Simulation summary

the reaction Si2H6* + Cl* → SiH3SiH2* + HCl* on Si-terminated MnP-type RhSi(011) (axes b < a < c) precovered with 8.8 Cl per nm², 1.58 nm² cell / optB88-vdW//rev-vdW-DF2 (remark: not checked against measurements; an adsorbed state may be short-lived) / reaction energy E_rxn, non-interacting separate adsorbates -0.14 eV
amorphous Zr2Al2O7, reaction Al-O + H2 → Al-H + H-O of one molecule with one Al-O bond, at one 1.86 Å bond picked for a low transition state, with the attacked Al bonded to 5 O, and the leaving O to 2 Al and 2 Zr at angles of 90°, 132° and 140° to the bond / r²SCAN on r²SCAN+rVV10 geometries (remark: the same calculation in r2SCAN+rVV10 missed its lab check on reaction energies; a learned potential made the glass; other bonds change too; the search is unsure in glasses with a metal) / overall reaction energy from the free gas molecule and guest-free glass to the product (negative if downhill) 0.89 eV
cleavage of hydrogen from surface-bound AlH₃, with AlH₂ and H both staying adsorbed, on NiAl(100) terminated by aluminum / RPBE//rev-vdW-DF2 (remark: this method puts whole depositions too far uphill) / reaction energy E_rxn, non-interacting separate adsorbates -0.16 eV
HCHO* → HCO* + H* on Ru(0001) already carrying 2.0 × 10¹⁴ CH₂CHCHCH₂/cm², cell cross-section 1.02 nm^2 / RPBE//rev-vdW-DF2 (remark: not checked against measurements; an adsorbed state may be short-lived) / reaction energy E_rxn, non-interacting separate adsorbates -0.39 eV
(101̄0) face of beta-Si₃N₄ carrying 4.5 NH₂ and 4.5 NH groups per square nanometer, etch step (*N)3Si(NH2) + HF(g) + H2O(g) → (*N)3SiF + H2O(g) + NH3(g) (HF replacing NH2, with H2O as the proton's relay), supercell cross-section 1.32 nm² / rev-vdW-DF2//r²SCAN+rVV10 (remark: not checked against measurements) / E_rxn (non-interacting products minus non-interacting reactants) -0.87 eV / ΔE_rxn (separated reactants → separated products, best site found) -1.03 eV / ΔE_rxn from isolated reactants to adsorbed products (before desorption) -1.92 eV
reaction Ir(C2H4)2(Cp)* → Ir(cyclo[CCHCHCHCH])(C2H4)2* + H* on Si-terminated IrSi(011) (axes b < a < c) / optB88-vdW//rev-vdW-DF2 (remark: this method puts whole depositions too far uphill; an adsorbate's ring lies on the surface, and has nearly left its metal) / reaction energy E_rxn, non-interacting separate adsorbates -0.80 eV
reaction of adsorbed HfF₂ with adsorbed H to form adsorbed HfF and HF on the Si-terminated (210) surface of HfSi (lattice constants b < c < a) / r²SCAN+rVV10//rev-vdW-DF2 (remark: this method puts whole depositions too far uphill) / reaction energy E_rxn, non-interacting separate adsorbates 2.51 eV
adsorbate-free In₂O₃(111) (bixbyite), ligand transfer O* + MoF6 → O-MoF5* + F*, which hands F to a top In atom (originally bonded to 5 O), 1.78 nm^2 surface supercell / RPBE//r²SCAN+rVV10 (remark: not checked against measurements; a halogen has also taken the site of a surface O) / reaction energy from the separated reactants to the product, at the best site found -2.02 eV
carbon-doped oxide (SiCOH) with one CH3 per Si (amorphous Si₂₂C₂₂O₃₃H₆₆ model), reaction Si-O + CH3OH → Si-OCH3 + H-O of one molecule with one Si-O bond, one bond chosen for a low TS, 1.64 Å long, coordination 3 O + 1 C at the attacked Si and 2 Si at the leaving O, angle at that O 127° / r²SCAN+rVV10 (remark: this method missed its lab check on reaction energies; the glass is a bond-switching model) / overall reaction energy from the free gas molecule and guest-free glass to the product (negative if downhill) -0.25 eV
the reaction AlH2(dmap)* → AlH2* + dmap* on Al/Cu-terminated η2-CuAl(001) (axes b < c < a), dmap: 1-dimethylamino-2-propoxide / rev-vdW-DF2 (remark: this method puts whole depositions too far uphill) / reaction energy E_rxn, non-interacting separate adsorbates 0.59 eV
amorphous GeSe, reaction Ge-Ge + HCl → Ge-Cl + H-Ge of one molecule with one Ge-Ge bond, at one 2.6 Å bond picked for a low transition state, with the attacked Ge bonded to 3 Se and 1 Ge, and the leaving Ge to 2 Se and 1 Ge at angles of 92° and 93° to the bond / PBE0-D3(BJ) on r²SCAN+rVV10 geometries (remark: the same calculation in r2SCAN+rVV10 missed its lab check on reaction energies; a learned potential made the glass; the attacked bond doesn't fully break) / overall reaction energy from the free gas molecule and guest-free glass to the product (negative if downhill) 0.33 eV
GaN(101̄0) with coadsorbed NH₂ (one on each surface Ga) and H (one on each surface N), etch step *NH + HI(g) → I (held as an anion, near the surface but with no covalent bond to it) + *NH-H (HI splitting its H-I bond), supercell cross-section 0.99 nm² / rev-vdW-DF2//r²SCAN+rVV10 (remark: not checked against measurements; other bonds change too) / ΔE (separated reactants → product) -1.69 eV
elementary step Al(CH₃)₃Br* → Al(CH₃)₂Br* + CH₃* on the Al-terminated D0₂₃-ZrAl₃(110) slab / RPBE//rev-vdW-DF2 (remark: this method puts whole depositions too far uphill) / reaction energy E_rxn, non-interacting separate adsorbates -0.42 eV
amorphous Si₂N₂O surface with 1.7 NH₂/nm², 3.4 OH/nm² and 3.4 NH/nm², etch step (*NH)2(*O)SiF + H2O(g) → (*NH)2SiF(OH) + *OH (H2O breaking the Si-O back bond), starting coordination of the Si site: 1 F at 1.59 Å + 1 O at 1.64 Å + 2 N at 1.69, 1.71 Å, scissile bond 1.64 Å, A_cell = 1.18 nm² / rev-vdW-DF2//r²SCAN+rVV10 (remark: not checked against measurements; its edge-sharing tetrahedra may be unusually reactive; one patch of a glass that a learned potential made; one site of one small amorphous model; the surface is metastable, as it has a lower form) / ΔE (separated reactants → product) -0.52 eV
H-covered 4H-SiC(0001) with one adatom bound to each topmost Si, etch step (*C)3Si• + Cl2(g) → (*C)3SiCl + Cl(g) (the dangling bond taking Cl from Cl2), supercell cross-section 0.98 nm² / RPBE//r²SCAN+rVV10 (remark: not checked against measurements; on the hexagonally stacked one of this polytype's two terraces; without the halogen atom's spin-orbit coupling) / E_rxn (non-interacting products minus non-interacting reactants) -1.67 eV / ΔE_rxn from isolated reactants to adsorbed products (before desorption) -1.78 eV
pristine Cu₂O(111), etch step CF4(g) → CF3 (near the surface, with no covalent bond to it) + F (on 1 Cu), with the surface's Cu-Cu and Cu-Cu formed (CF4 breaking its C-F bond), supercell cross-section 1.24 nm² / HSE06-D3(BJ)//r²SCAN+rVV10 (remark: not checked against measurements; its electronic state is in doubt; the surface is metastable, as it has a lower form) / ΔE (separated reactants → product) 1.92 eV